Simulation summary

DFT-r2SCAN predicts that HfTi<sub>3</sub>C<sub>2</sub>Sb<sub>2</sub> (P3m1, no. 156) has a σ<sub>abs</sub>/V for a small spherical nanoparticle in water at λ = 400–700 nm of 17 μm²/μm³ and a σ<sub>abs</sub>/V for a small spherical nanoparticle in water at λ = 700–1350 nm of 5.5 μm²/μm³.
DFT-r2SCAN gives Nb<sub>8</sub>Sn<sub>2</sub>Ge (C2/m, no. 12) a σ<sub>abs</sub>/V for a small spherical nanoparticle in water at λ = 400–700 nm of 10 μm²/μm³ and a σ<sub>abs</sub>/V for a small spherical nanoparticle in water at λ = 700–1350 nm of 3.8 μm²/μm³.
r2SCAN+rVV10 predicts that yttrium tritelluride (YTe<sub>3</sub>) (Cmcm, no. 63) has a σ<sub>abs</sub>/V for a small spherical nanoparticle in water at λ = 400–700 nm of 22 μm²/μm³ and a σ<sub>abs</sub>/V for a small spherical nanoparticle in water at λ = 700–1350 nm of 1.9 μm²/μm³.
DFT-r2SCAN gives Y<sub>2</sub>Ni<sub>2</sub>Zn (C2/c, no. 15) a σ<sub>abs</sub>/V for a small spherical nanoparticle in water at λ = 400–700 nm of 17 μm²/μm³ and a σ<sub>abs</sub>/V for a small spherical nanoparticle in water at λ = 700–1350 nm of 5.0 μm²/μm³.
DFT-r2SCAN predicts that CaAcZn2 (Fm-3m) has a σ<sub>abs</sub>/V for a small spherical nanoparticle in water at λ = 400–700 nm of 18 μm²/μm³ and a σ<sub>abs</sub>/V for a small spherical nanoparticle in water at λ = 700–1350 nm of 6.1 μm²/μm³.
DFT-r2SCAN gives CaCoPN (P4/nmm, no. 129) a σ<sub>abs</sub>/V for a small spherical nanoparticle in water at λ = 400–700 nm of 10 μm²/μm³ and a σ<sub>abs</sub>/V for a small spherical nanoparticle in water at λ = 700–1350 nm of 10 μm²/μm³.
DFT-r2SCAN predicts that Ti2Rh5Au (Pbam) has a σ<sub>abs</sub>/V for a small spherical nanoparticle in water at λ = 400–700 nm of 6.5 μm²/μm³ and a σ<sub>abs</sub>/V for a small spherical nanoparticle in water at λ = 700–1350 nm of 2.8 μm²/μm³.
DFT-r2SCAN predicts that CaIrPtGa<sub>2</sub> (P4/nmm, no. 129) has a σ<sub>abs</sub>/V for a small spherical nanoparticle in water at λ = 400–700 nm of 20 μm²/μm³ and a σ<sub>abs</sub>/V for a small spherical nanoparticle in water at λ = 700–1350 nm of 5.7 μm²/μm³.
DFT-r2SCAN gives Ta<sub>4</sub>VRu<sub>3</sub> (P4/mmm, no. 123) a σ<sub>abs</sub>/V for a small spherical nanoparticle in water at λ = 400–700 nm of 9.2 μm²/μm³ and a σ<sub>abs</sub>/V for a small spherical nanoparticle in water at λ = 700–1350 nm of 3.2 μm²/μm³.
DFT-r2SCAN gives BaAg<sub>5</sub>Ga<sub>7</sub> (Imm2, no. 44) a σ<sub>abs</sub>/V for a small spherical nanoparticle in water at λ = 400–700 nm of 12 μm²/μm³ and a σ<sub>abs</sub>/V for a small spherical nanoparticle in water at λ = 700–1350 nm of 2.8 μm²/μm³.
DFT-r2SCAN predicts that Zr<sub>2</sub>NiRh (Amm2, no. 38) has a σ<sub>abs</sub>/V for a small spherical nanoparticle in water at λ = 400–700 nm of 13 μm²/μm³ and a σ<sub>abs</sub>/V for a small spherical nanoparticle in water at λ = 700–1350 nm of 4.8 μm²/μm³.
DFT-r2SCAN predicts that FeCo<sub>4</sub>Zn<sub>2</sub> (Cmmm, no. 65) has a σ<sub>abs</sub>/V for a small spherical nanoparticle in water at λ = 400–700 nm of 17 μm²/μm³ and a σ<sub>abs</sub>/V for a small spherical nanoparticle in water at λ = 700–1350 nm of 4.3 μm²/μm³.